DFT results

Crystal	Space group	Method	Result
Ra2BaCl6	P-3m1	r2SCAN0	theoretical smallest direct band-gap energy E_g,dir 7.67 eV; ρ 4.29 g/cm³; formation energy with respect to competing phases 2 meV atom⁻¹
KOsCl6	I-4	r2SCAN	theoretical smallest direct band-gap energy E_g,dir 1.26 eV
AgIn2AsTe2	I-4m2	HSE06	theoretical smallest direct band-gap energy E_g,dir 0.52 eV
FrCuF3	C2/c	HSE06	theoretical smallest direct band-gap energy E_g,dir 4.90 eV; ρ 5.65 g/cm³
Na2Ga3H11	Pm	HSE06	theoretical smallest direct band-gap energy E_g,dir 5.91 eV
KZnN	P4/nmm	HSE06	theoretical smallest direct band-gap energy E_g,dir 1.47 eV
ordered CsIn0.5Al0.5H3	C2/m	HSE06	theoretical smallest direct band-gap energy E_g,dir 1.48 eV
K2Ba2Te2O9	P-3m1	HSE06	theoretical smallest direct band-gap energy E_g,dir 1.17 eV
corundum-type Mg4Ta2O9	P-3c1	HSE06	theoretical smallest direct band-gap energy E_g,dir 6.03 eV; ρ 6.20 g/cm³
MnIn2GaO6	R3m	r2SCAN	theoretical smallest direct band-gap energy E_g,dir 0.44 eV
Ag2SrTa2O7	C2/m	HSE06	theoretical smallest direct band-gap energy E_g,dir 2.97 eV
LaLu3O6	P63/m	r2SCANh	theoretical smallest direct band-gap energy E_g,dir 4.95 eV; ρ 8.30 g/cm³
LiCaAlAs2	P3m1	HSE06	theoretical smallest direct band-gap energy E_g,dir 1.14 eV
Ba5Sb3H	P63/mcm	PBE	theoretical smallest direct band-gap energy E_g,dir 0.34 eV
BaYCuSe3	P21/m	HSEsol	theoretical smallest direct band-gap energy E_g,dir 1.43 eV; ρ 5.55 g/cm³; formation energy with respect to competing phases 27 meV atom⁻¹
TlReO4	I41/amd	HSE06	theoretical smallest direct band-gap energy E_g,dir 4.30 eV
LuCuO2	P63/mmc	PBE	theoretical smallest direct band-gap energy E_g,dir 2.38 eV
Tl2CrO4	P-3m1	PBE	theoretical smallest direct band-gap energy E_g,dir 2.51 eV
Na2AuAs	P41	HSE06	theoretical smallest direct band-gap energy E_g,dir 1.59 eV
Sr2Ge3O8	P-1	HSE06	theoretical smallest direct band-gap energy E_g,dir 5.20 eV; ρ 5.14 g/cm³; formation energy with respect to competing phases 33 meV atom⁻¹
ScAlF6	Fm-3m	HSE06	theoretical smallest direct band-gap energy E_g,dir 9.20 eV; ρ 2.77 g/cm³; formation energy with respect to competing phases -7 meV atom⁻¹
Re3Te2S2Cl	P-1	HSE06	theoretical smallest direct band-gap energy E_g,dir 1.59 eV
CoMoO(PO4)	Pnnm	r2SCAN+U	theoretical smallest direct band-gap energy E_g,dir 2.83 eV
ordered YSe1.5S0.5	Pc	HSE06	theoretical smallest direct band-gap energy E_g,dir 1.66 eV